Calculated properties

| Crystal | Symmetry | System | Method | Remark | Result |
|---|---|---|---|---|---|
| monoclinic In4Sb4Se3S | Cm | - | OFR2 | doubtful: it includes the strain energy of another functional's geometry | enthalpy of mixing ΔH_mix from the Pm end members InSbSe and InSbS -0.039 meV/atom |
| HfNi6Zn | P-6m2 | - | DFT-HSE06 | doubtful | cell volume per atom 12.1 Å³ per atom |
| tetragonal CaRbSb (100) | P4/nmm | 10.7 Å thick layer | DFT-PBEsol | - | calculated minimum direct band gap 1.252 eV |
| CaIrO3-type magnesium metasilicate | - | Cr_Si defect, site fraction 1/12 | rMS-RPBEl | doubtful: it includes the strain energy of another functional's geometry | substitution energy E_sub 2.27 eV |